Computed values

BaSrZnTe₃ (space group Pnma) was studied in r2SCAN+rVV10, where its formation energy equals -1.52 eV per atom.
Y2FeNi (space group Amm2) was studied in DFT (r2SCAN), where its formation energy equals -0.11 eV per atom.
ordered RhSn₀.₇₅Ge₀.₂₅ (space group Pm) was studied in DFT (r2SCAN), where its formation energy equals -0.48 eV per atom.
Hg₃SiO₂F₆ (space group P3̄m1) was studied in r2SCAN+rVV10, where its formation energy equals -2.07 eV per atom.
SrTeS₂ (space group C2/c) was studied in r2SCAN+rVV10, where its formation energy equals -1.20 eV per atom.
Within r2SCAN+rVV10, HgSiSe₂ (space group I4/mcm) is found to have a formation energy of -0.28 eV per atom.
KLiZrTe₃ (space group P2₁/m) was studied in r2SCAN+rVV10, where its formation energy equals -1.17 eV per atom.
Within r2SCAN+rVV10, NaInNpS4 (space group Imma) is found to have a formation energy of -1.35 eV per atom.
Within DFT (r2SCAN), Gd₂HfN₃ (space group P3̄m1) is found to have a formation energy of -1.85 eV per atom.
Within DFT (r2SCAN), SrNiRuB₂ (space group I4̄m2) is found to have a formation energy of -0.42 eV per atom.
Sm(IO₃)₃·2H₂O (space group P1̄) was studied in r2SCAN+rVV10, where its formation energy equals -1.11 eV per atom.
Within r2SCAN+rVV10, CoTaTe₂ (space group P3m1) is found to have a formation energy of -0.39 eV per atom.